Calculations on a Ga atom (bonded to 5 O at 1.88 to 2.18 Å) in amorphous InGaZnO4 (cooled at 3 K/ps) (defect-free, quenched sample 1) with r2SCAN with semicore states (remark: such values missed their lab check; a learned potential made the glass; the sign means little, as η is near 1) yield a quadrupole coupling C_Q of ⁷¹Ga of -17.8 MHz.